Simulation summary

When the band of the Al-O stretch of O bonded to two Al and Hf (mixed with the Hf-O stretch of O bonded to two Al and Hf; one mode per cell) at the reacting site before the step O-H* + O-Hf(OH)3* → (O)2Hf(OH)2* + H2O (earlier: HfCl4 binds at O-H and loses Cl as HCl, then H2O replaces the grafted group's Cl with OH, releasing HCl (three times)) on hydroxylated alpha-Al2O3 (0001) carrying 15.3 × 10¹⁴ bridging OH/cm² (cell area 1.4 nm²) is calculated with PBEsol (remark: not checked against measurements; rough, from few k-points), the IR intensity per cell summed over both in-plane directions is 220 km/mol. When the aqueous cleavage of the Ge-Ge bond of Ge(OGeH3)3-GeH3 (a cluster model of germanium under its native oxide) by F⁻ (extra explicit waters: 3, etchant: 1 M, mechanism: associative) is calculated with ωB97M-V/SMD//B3LYP-D4 (remark: this method missed its lab check; rough, as its top isn't a saddle; ωB97M-V's barriers for Ge and SiGe are far above those from measured etch rates), the gas-phase ΔE_el part of the activation Gibbs energy at 25 °C is -7.8 kJ mol⁻¹, the contribution of implicit solvation to the free energy of activation at 25 °C is 65.6 kJ mol⁻¹, the zero-point energy contribution to the Gibbs free energy of activation at 25 °C is 8.6 kJ mol⁻¹, the thermal enthalpy contribution to the Gibbs free energy of activation at 25 °C is -3.4 kJ mol⁻¹ and the entropic contribution (−TΔS‡) to the Gibbs free energy of activation at 25 °C is 67.4 kJ mol⁻¹. When a Cl atom (bonded to Ti; one of 3 alike) of intact adsorbed TiCl4 on bare Ge(100), with buckled dimers (p(2×2)) (coverage 0.78 per nm²) is calculated with r2SCAN ΔSCF on r2SCAN+rVV10 geometries (remark: not checked against measurements), the Cl 2p3/2 binding energy minus that of Cl bonded to Ti in gaseous TiCl4 is -2.98 eV, the initial-state contribution to the Cl 2p3/2 core-level shift relative to Cl bonded to Ti in gas-phase TiCl4 is -0.93 eV and the screening contribution to the Cl 2p3/2 binding energy shift with respect to Cl bound to Ti in gaseous TiCl4 is -2.05 eV. When wurtzite GaN with Zn on 8.33% of the cation sites and Hf on 8.33% of the cation sites ((0001) film at +2% biaxial strain, one quasi-random Ga40Zn4Hf4N48 cell) is calculated with r2SCAN+rVV10, the mean Bader charge on Ga atoms is 1.65 e, the mean Bader charge on Zn atoms is 1.11 e, the mean Bader charge on Hf atoms is 2.35 e and the mean Bader charge on N atoms is -1.67 e.